r2SCAN+rVV10 gives the band of the Si-O stretch of O bonded to Hf and Si (mixed with the Hf-O stretch of O bonded to Hf and Si; one mode per cell) at the reacting site after the step O-H* + HfCl4 → O-HfCl3* + HCl on α-cristobalite SiO2(101) with a trimethylsiloxy grafting density of 2.4 nm⁻² and 2.4 OH groups per nm² (supercell cross-section 1.6 nm²) (remark: such values missed their lab check in r2SCAN+rVV10; one of several forms of this termination; the product may have lower forms) a harmonic frequency of 977 1/cm and a harmonic frequency of the deuterated isotopologue (D replacing H) of 979 1/cm.

DFT (PBEsol) gives the band of the C-H stretch of CH bonded to two C and two Co (one mode per cell) at the reacting site after the step aniline → NHPh* + H* (aniline dissociates at a bond to H) on Co(0001) (clean) (supercell cross-section 0.8 nm²) (remark: such values missed their lab check in r2SCAN+rVV10; the product may have lower forms) a harmonic frequency of 2841 1/cm.

DFT (PBEsol) gives the band of the antisymmetric deformation of CH3 bonded to C (2 modes per cell) at the reacting site after the step O-SiMe3* + ZnEt2 → O-ZnEt* + SiMe3Et (earlier: SiMe3(NMe2) binds at O-H and loses NMe2 as HNMe2) on hydroxylated α-Al2O3(0001), with 15.3 bridging OH per nm² (1.4 nm² cell) (remark: such values missed their lab check in r2SCAN+rVV10; another conformer than in r2SCAN+rVV10; the product may have lower forms) an intensity-weighted average harmonic wavenumber of 1417 1/cm.

DFT (r2SCAN) predicts that silicon on the carbon site paired with a magnesium dopant on a silicon site (SiC–MgSi) in 4H-carborundum (4H polytype, charge -1, C3v symmetry, local vibrational mode: the 4th highest of 4, mostly of atoms other than the defect's Mg, in a phonon gap) (remark: its lab check passed, but had no case like this) has a harmonic vibrational frequency of 670 1/cm.